Computed values

one Cu atom adsorbed on Ru(0001) containing 25 at.% Cu in the topmost layer | DFT (PBEsol) (remark: not checked against measurements; the added element's arrangement is assumed) | adatom migration barrier for hopping in the most favorable direction 0.228 eV
amorphous SiO2 with 4.1 OH per nm², reaction [C2H3O2]* + HfCp2Me2 → Me* + [C2H3O2]Hf(C5H5)2Me (HfCp2Me2 = bis(cyclopentadienyl)dimethylhafnium) at a full inhibitor layer of acetic acid (bound by AcOH + OH* → C2H3O2* + H2O; 3.4 per nm²), 1.45 nm² cell | optB88-vdW//r2SCAN+rVV10 (remark: not checked against measurements; a higher saddle may lie on the way; an unconfirmed saddle; one patch of a glass that a learned potential made; the slab has a lower form) | ΔE‡ relative to the separated reactants 0.10 eV | activation energy Ea referenced to the adsorbed state 1.12 eV
amorphous InGaZnO₄ with a low mass density of 5.24 g cm⁻³, Ga atom (neighbours O at 1.80, 1.84, 1.86 and 1.88 Å; nearest metal Zn at 3.15 Å; 2.41 Å from the defect) at interstitial H (charge +1; as a hydroxyl; nearest metals Ga at 2.4 Å, In at 2.6 Å, Zn at 3.2 Å, Zn at 3.4 Å and Ga at 3.8 Å) | HSE06 ΔSCF on r2SCAN geometries (remark: not checked against measurements; a learned potential made the glass; the structure isn't a minimum in HSE06; without the cell's charged background, about 0.2 eV higher per unit of positive charge) | Ga 2p chemical shift in binding energy, referenced to the average of all Ga sites in the defect-free film 0.36 eV
beta-silicon nitride [P6₃/m, #176], complex formed by a Ge-for-Si substitution and a Si-on-N antisite defect, charge +3, Cs symmetry, local vibrational mode: the highest of 4, mainly a stretch of N-Si | r2SCAN meta-GGA (remark: may lie within the host's longitudinal optical band) | normalized kinetic energy distribution (KED) weight in the mode for a neighboring N atom 1.66 Å away from the defect's Si 0.66 | fractional contribution of the defect's silicon atom to the kinetic energy of the mode 0.13
Si(100)-(2×1):H with one H on each dimer atom, etch step (*Si)2(*SiH)SiF + HCl(g) → (*Si)(*SiH)SiClF + *SiH (HCl breaking the Si-Si back bond), 1.18 nm² supercell | transition-state theory on HSE06-D3(BJ)//r2SCAN+rVV10 (remark: r2SCAN+rVV10 missed its lab check on barriers) | log10 of the rate per vacant site in s⁻¹ for barrier crossing from the gas phase, 1 Torr and 25 °C -15.8 | log10 of the rate per vacant site in s⁻¹ for barrier crossing from the gas phase, 1 Torr and 250 °C -7.7 | log10 of the rate per vacant site in s⁻¹ for barrier crossing from the gas phase, 1 Torr and 600 °C -3.2 | log10 of the rate coefficient in s⁻¹ for crossing the activation barrier from the adsorbed state, 25 °C -10.8 | log10 of the rate coefficient in s⁻¹ for crossing the activation barrier from the adsorbed state, 250 °C -0.9 | log10 of the rate coefficient in s⁻¹ for crossing the activation barrier from the adsorbed state, 600 °C 4.4
Mo (110), bare, reaction [C4H7O]* + Mo(PhEt)2 → [C4H7O]Mo(PhEt)* + PhEt (Mo(PhEt)2 = bis(ethylbenzene)molybdenum) at a full inhibitor layer of butanal (bound by butanal → C4H7O* + ½ H2; 5.9 per nm²), 10 Pa gas pressure, 1.54 nm² cell | transition-state theory on r2SCAN+rVV10 (remark: not checked against measurements; a higher saddle may lie on the way; a product has no bond to the surface, and might desorb; from a constrained structure, not a true saddle; the separated products may be too high; the true top may be higher; with estimated vibrations) | log10 of the net turnover frequency in s⁻¹ at 150 °C, neglecting competing reactions -33.9 | log10 of the net turnover frequency in s⁻¹ at 250 °C, neglecting competing reactions -27.9 | log10 of the net turnover frequency in s⁻¹ at 350 °C, neglecting competing reactions -23.7
m-hafnium oxide, Ni-for-Hf substitution, charge +2, spin 1, about C1 symmetry, nucleus: O with 3 Hf at 2.06 to 2.12 Å, 4.67 Å from the atom with the most spin | PBEsol on HSE06 geometries (remark: a lower, rearranged state exists) | ¹⁷O A_iso -4.45 MHz | uniaxial hyperfine constant b of the oxygen-17 nucleus (A∥ = a + 2b) -8.47 MHz | quadrupolar coupling constant χ of oxygen-17 -0.97 MHz | site spin magnetisation (Voronoi-cell integration) 0.110 electrons
aqueous conversion of [In(H3SiO4)2(H2O)4]⁺ (octahedral, singlet, ligand bound by 2 O, protonated at O ×6) to [In(H3SiO4)2(H2O)5]⁺ (pentagonal bipyramidal, singlet, ligand bound by 2 O, protonated at O ×6), balanced by liquid water; ligand, in any protonation state: silicate | PBE0-D3(BJ)/SMD//B3LYP-D4 with no outer waters (remark: not checked against measurements) | standard Gibbs free energy change at 25 °C 27.5 kJ mol⁻¹
beta-gallium oxide [C2/m, #12], Mn-for-Ga substitution, charge 0, spin 2, on the Ga site with 6 O at a mean 2.00 Å, about C1 symmetry, nucleus: Ga with 6 O at 1.94 to 2.07 Å, 3.06 Å from the atom with the most spin, mean of 2 alike | r2SCAN on HSE06 geometries | ⁶⁹Ga nuclear quadrupole coupling eQV_zz/h 10.4 MHz | site spin magnetisation (Voronoi-cell integration) 0.004 electrons
NaTl-type LiCd [Fd-3m, #227], geometry optimized at the r²SCAN level | PBEsol + Boltzmann transport with a constant relaxation time (remark: the same calculation in r2SCAN missed its lab check on Hall coefficients for a constant mean free path) | ordinary RH at 295 K (low-field limit, negative if electron-like) 1.22 ×10⁻¹⁰ m³/C
In₂O₃ with an amorphous structure, In atom (bonded to 5 O; 3.64 Å from the defect) at interstitial H (charge -1; as H on metal; nearest metals In at 1.8 Å, In at 1.9 Å, In at 3.2 Å, In at 3.3 Å and In at 3.4 Å) | HSE06 on r2SCAN geometries (remark: such values missed their lab check, which had only other elements; a learned potential made the glass; usually not the lowest form at this charge; includes a lasting rearrangement of the glass) | C_Q(¹¹⁵In) -99 MHz
α-phase Al₂O₃(0001) surface after hydroxylation, with an areal density of bridging OH of 15.3 nm⁻², reaction O-H* + AlH3(NEtMe2) → O-AlH2(NEtMe2)* + H2 (first ligand exchange), 1.37 nm² supercell | transition-state theory on RPBE//r2SCAN+rVV10 (remark: r2SCAN+rVV10 missed its lab check on barriers) | lg(k/s⁻¹), adsorbed state → TS, at 100 °C 3.6 | lg(k/s⁻¹), adsorbed state → TS, at 200 °C 5.5 | lg(k/s⁻¹), adsorbed state → TS, at 300 °C 6.8
reaction SeOF₂(g) → SeOF(g) + F(g) | r2SCAN-D4//ωB97X-D3(BJ) (remark: not checked against measurements) | energy required to break the bond at T = 0 K 3.72 eV
amorphous In-Ga-Zn oxide (In:Ga:Zn = 1:3:6), In atom (neighbours O at 2.09, 2.10, 2.11, 2.24, 2.30 and 2.31 Å; nearest metal Zn at 2.98 Å; 4.73 Å from the defect) at an O vacancy (charge +1; the missing O was bonded to 4 Zn; nearest metals Zn at 1.8 Å, Zn at 2.1 Å, Zn at 2.7 Å, Zn at 2.8 Å and Ga at 3.5 Å) | LAK on r2SCAN geometries (remark: a learned potential made the glass; this form is never the stable one in HSE06) | integrated s spin density within the atom's PAW sphere 0.001 electrons | on-site p spin magnetisation within the PAW radius 0.000 electrons | d component of the site-projected spin magnetisation (PAW sphere) 0.000 electrons
Pt (111), bare, reaction Ru(tmm)(CO)3 → C7H5O3Ru* + H* (by C-H scission; Ru(tmm)(CO)3 = tricarbonyl(trimethylenemethane)ruthenium), surface cell area 1.07 nm² | rev-vdW-DF2//r2SCAN+rVV10 (remark: r2SCAN+rVV10 missed its lab check on barriers; its electronic state is in doubt; the adsorbed molecule has a nearly broken bond) | activation energy Ea referenced to the adsorbed state 0.97 eV
4H-SiC [P63mc], Se on C's site, 4H polytype, hexagonal (h) C site, neutral, 1e20 defects/cm³, 300 K, relaxation-time approximation | HSE06 (partly with r2SCAN force constants) + T-matrix and Boltzmann transport (remark: the same calculation in r2SCAN missed its lab check; from a small supercell, whose images affect the defect strongly) | frequency at which the cumulative κL reaches 50% of its total 2.4 THz | phonon mean free path Λ corresponding to a normalized cumulative thermal conductivity of 50% 1800 nm
180° domain wall on (11-20) in R3c LiNb₀.₁₃₆Ta₀.₈₆₄O₃, the Y wall, one random arrangement of 220 sites | r2SCAN+rVV10 (remark: not checked against measurements) | σDW 91 mJ/m² | average domain wall migration barrier per unit area for a one-step advance of a flat wall 28 mJ/m²
zinc blende Ge₀.₅Si₀.₅ [F-43m, #216], interstitial Al atom, ordered model, q = +1, n_def = 1×10²⁰ cm⁻³, without phonon-carrier scattering | PBEsol (partly with r2SCAN force constants) + T-matrix and Boltzmann transport (remark: the same calculation in r2SCAN missed its lab check on dopants that give free carriers; from a small supercell, whose images affect the defect strongly; the real, disordered material conducts heat much less well) | LTC at 300 K with the defect modelled as massless and altering only the interatomic force constants 69.8 W/mK
baddeleyite (zirconia), Zn-for-Zr substitution, defect charge of -2 | DFT (PBEsol) | minimum zinc–oxygen separation r_min 2.00 Å | Zn–O stretching force constant for the nearest O atom 4.1 eV/Å² | d(Zn–O) for the 2nd closest O atom 2.05 Å | Zn–O stretching force constant for the 2nd nearest O atom 2.1 eV/Å² | interatomic distance r(Zn–O) to the 3rd closest O atom 2.15 Å | k_stretch(Zn–O) for the 3rd nearest O 0.2 eV/Å²
initially unpassivated, dimerized germanium (100) in the buckled p(2×2) structure, after adsorbing 0.8 oxygen atoms per nm², 1.28 nm² supercell | HSE06//r2SCAN+rVV10 (remark: a rebuilt layer, which a real surface needn't reach; r2SCAN+rVV10 missed its lab check on level shifts) | vacuum level shift relative to the unmodified surface, referenced to the electrostatic potential deep in the slab 0.06 eV
single Li atom on freestanding 1H-WS₂ monolayer with two adjacent S vacancies in the top S layer | rev-vdW-DF2 on r2SCAN+rVV10 geometries (remark: not checked against measurements) | out-of-plane diffusion barrier across the sheet from the top side, from the landing site 5.15 eV | energy barrier for penetration through the sheet from below, measured from the landing site 5.08 eV